Simulation summary

| Formula | Space group | System | Functional | Remark | Surface energy [J m⁻²] |
|---|---|---|---|---|---|
| Li3UO4 | I4/mmm | (100) surface, 6.7 Å film | DFT-r2SCAN | doubtful: it includes the strain energy of another functional's geometry | 0.8 |
| K₂CdGeSe₄ | I4̄, No. 82 | (1 0 0)-oriented surface, film thickness 3.8 Å | DFT-HSE06 | - | 0.3 |
| NbAu₂ intermetallic | I4/mmm, No. 139 | (0 0 1)-oriented surface, film thickness 18.1 Å | HISS | doubtful: it includes the strain energy of another functional's geometry | 1.2 |
| lanthanum cobalt antimonide LaCoSb₂ | P4/nmm, No. 129 | (1 0 0)-oriented surface, film thickness 10.9 Å | r2SCAN+rVV10 | doubtful: it includes the strain energy of another functional's geometry | 1.1 |
| Ta₈Pt intermetallic | Fmmm, No. 69 | (0 0 1)-oriented surface, film thickness 13.6 Å | EAM (force field) | - | 2.1 |
| rubidium titanium fluoride Rb₂TiF₅ | Immm, No. 71 | (0 1 0)-oriented surface, film thickness 6.3 Å | DFT-PBEsol | - | 0.4 |
| Pd₃Au₂In₂Sn intermetallic | R3m, No. 160 | (112̄0)-oriented surface, film thickness 6.6 Å | DFT-HSE06 | doubtful: it includes the strain energy of another functional's geometry | 0.9 |
| Ti₄Rh₅Al intermetallic | P4/mmm, No. 123 | (1 1 0)-oriented surface, film thickness 4.1 Å | BEEF-vdW | doubtful: it includes the strain energy of another functional's geometry | 1.9 |